DFT results

TiCo5 [P4/mmm], (001) surface
functional: r²SCAN
specific surface energy: 2.40 J/m^2

Tm2Hf2O7 [P1], (10-1) surface
functional: r²SCAN
remark: from the mean of two faces 1.9 eV apart; a learned potential puts a cut that couldn't be used 0.32 J/m² lower; 4f levels left out
electron affinity Eea calculated with a semilocal XC functional: 1.05 eV
semilocal ionization energy: 5.57 eV